formula	case	method	remark	thermodynamic threshold energy at 0 K [eV]
gas-phase dissociative ionization e⁻ + IrCp(C2Me2)(CO) → IrCp(C2Me2)⁺ + CO + 2 e⁻	C2Me2: 2-butyne	ωB97M-V//ωB97X-D3(BJ)	not checked against measurements	8.17